Calculated properties

According to LAK on r²SCAN geometries, a Ga atom (neighbours O at 1.82, 1.89 and 1.92 Å; nearest metal Ga at 3.02 Å; 1.72 Å from the defect) with the most spin in its sphere at an O vacancy (charge +1; the missing O was bonded to 3 Ga; nearest metals Ga at 1.7 Å, Ga at 2.0 Å, Ga at 2.3 Å, Ga at 3.1 Å and Ga at 3.2 Å) in amorphous Ga2O3 (remark: not checked against measurements; a learned potential made the glass; the isotropic part lacks core polarization; this form is never the stable one in HSE06) has an isotropic ⁶⁹Ga hyperfine coupling of 3261 MHz, a principal ⁶⁹Ga hyperfine value (smallest in size) of 3179 MHz, a principal ⁶⁹Ga hyperfine value (middle in size) of 3182 MHz and a principal ⁶⁹Ga hyperfine value (largest in size) of 3421 MHz.
At the r²SCAN+rVV10//rev-vdW-DF2 level, the reaction Al(CH3)2(Cp)* → Al(CH3)2* + (Cp)* on Al/Co-terminated CoAl(110) (remark: the same calculation in rev-vdW-DF2 missed its lab check; a lower path, on which other bonds change too, may exist; the slab's lower magnetic state isn't used; further bonds break past the saddle) shows an activation barrier from the adsorbed reactant of 0.20 eV and an energy of the transition state relative to the gas-phase reactant of -2.21 eV.
According to transition-state theory on rev-vdW-DF2//r²SCAN+rVV10, the reaction O-Si(OEt)3* + H2O → O-Si(OH)(OEt)2* + EtOH (co-reactant's ligand exchange; following O-H* + Si(OEt)4 → O-Si(OEt)3* + EtOH; the grafted Si is bonded to one O of the surface) on amorphous InGaZnO4 with 6.9 OH per nm² (1.16 nm² cell) (remark: r2SCAN+rVV10 missed its lab check on barriers; one patch of a glass that a learned potential made; the barrier may be largely the molecule's release from another site) has a log10 of the rate of crossing the barrier in s⁻¹ (from the gas at 1 Torr, per free site, 100 °C) of -5.1, a log10 of the rate of crossing the barrier in s⁻¹ (from the gas at 1 Torr, per free site, 200 °C) of -3.9, a log10 of the rate of crossing the barrier in s⁻¹ (from the gas at 1 Torr, per free site, 300 °C) of -3.0, a log10 of the rate of crossing the barrier in s⁻¹ (from the gas at 1 Torr, per free site, 400 °C) of -2.4, a log10 of the rate constant of crossing the barrier in s⁻¹ (from the adsorbed state, 100 °C) of -4.0 and a log10 of the rate constant of crossing the barrier in s⁻¹ (from the adsorbed state, 200 °C) of -0.6.
At the r²SCAN+rVV10 level, polar orthorhombic (Pca21) Hf0.5Zr0.5O2 with Mg on 3.12% of the cation sites, compensating vacancies on 1.56% of the O sites and uncompensated vacancies on 3.12% of the O sites (stress-free, one quasi-random Zr16Hf15MgO61 cell) (remark: not checked against measurements) shows a lattice constant a of 5.222 Å, a lattice constant b of 5.036 Å and a lattice constant c of 5.063 Å.
At the harmonic transition-state theory on r²SCAN+rVV10//rev-vdW-DF2 level, the reaction Si3H8* → SiH3SiH2* + SiH3* on Si-terminated C49-TiSi2(021) (axes a < c < b) (remark: the same calculation in rev-vdW-DF2 missed its lab check on barriers; an adsorbate has partly split; further bonds break past the saddle) shows a log10 of the forward rate constant in s⁻¹ (200 °C) of 11.1, a log10 of the forward rate constant in s⁻¹ (300 °C) of 11.4 and a log10 of the forward rate constant in s⁻¹ (400 °C) of 11.6.
At the r²SCAN with HSE06 band edges level, iron in an interstitial position in zinc-blende Ge₀.₅Si₀.₅ (with the pure elements as reservoirs) (remark: a lower state may be missing; not checked against measurements) shows a formation energy with Fermi level in mid gap of 1.88 eV and a most stable charge with Fermi level in mid gap of 0.00 e.
At the PBEsol level, the band of the antisymmetric Hf-Cl stretch of Cl bonded to Hf (one mode per cell) at the reacting site after the step N-H* + HfCl4 → N-HfCl3* + HCl on SiO₂(101) (α-cristobalite, 4.9 NH₂/nm²) (1.6 nm² cell) (remark: such values missed their lab check in r2SCAN+rVV10; one of several forms of this termination; the product may have lower forms; less sure, as it couples to atoms that were held) shows a harmonic wavenumber of 309 cm-1.
At the RPBE//rev-vdW-DF2 level, the reaction Ir(MeCp)(chd)* + H* → Ir(chd)* + MeCpH* on Ir(211) (MeCpH: 1-methylcyclopentadiene, chd: 1,3-cyclohexadiene) (remark: this method puts whole depositions too far uphill) shows a reaction energy (each species adsorbed separately) of -1.34 eV.
At the r²SCAN level, Ca-Ta co-doped wurtzite GaN with 8.33% Ca and 4.17% Ta on the cation sites (stress-free, one quasi-random Ga42Ca4Ta2N48 cell, single domain) (remark: the same calculation in r2SCAN+rVV10 missed its lab check) shows a piezoelectric constant d33 of 4.4 pm/V, a piezoelectric constant d31 of -2.0 pm/V, a piezoelectric constant d15 of -3.3 pm/V and a piezoelectric constant d33,f of a clamped film (along c) of 3.01 pm/V.
According to r²SCAN+rVV10, the band of the symmetric N-H stretch of weakly hydrogen-bonded NH2 bonded to Si (one mode per cell) at the reacting site after the step N-H* + SiMe3Cl → N-SiMe3* + HCl on β-Si₃N₄(0001) with 6.0 NH₂/nm² and 6.0 NH/nm² (1.5 nm² cell) (remark: such values missed their lab check in r2SCAN+rVV10; the product may have lower forms; rough for a hydrogen-bonded group) has an anharmonic wavenumber (Morse estimate) of 3356 cm-1.
At the r²SCAN+rVV10 level, the reaction SiH3CH3(g) + H* → SiH2CH3* + H2(g) (exchange with a surface group; the molecule's Si atom gives one of its own H atoms to the leaving group, and takes the surface's) at a surface Si atom on hydrogen-passivated silicon (110) surface (1.25 nm² cell) (remark: its k-points omit Γ, so the gap may be too wide) shows a highest occupied level of the slab (before the step, relative to vacuum) of -5.30 eV, a lowest unoccupied level of the slab (before the step, relative to vacuum) of -3.23 eV and a highest occupied level of the slab (after the step, with any gaseous product gone, relative to vacuum) of -5.17 eV.
At the r²SCAN+rVV10 level, the reaction AlMe3 → AlMe2* + Me* (AlMe3 = trimethylaluminium) at a full inhibitor layer of aniline (bound by aniline → C6H6N* + ½ H2; 1.9 per nm²), less one molecule per cell, on clean Ru(0001) (1.57 nm² cell) (remark: other bonds change too) shows a reacting Al-C distance at the transition state of 3.45 Å, a reacting Al-Ru distance at the transition state of 2.99 Å and a reacting C-Ru distance at the transition state of 2.17 Å.